DFT results

crystal, space group, method, N(E) within ~0.4 eV of EF [states/eV per atom], spin polarization P close to the Fermi level [%], largest atomic spin magnetic moment [Bohr magnetons]
HoCr₆Ge₆, #191, DFT-PBEsol, 1.113, -28.52, 3.676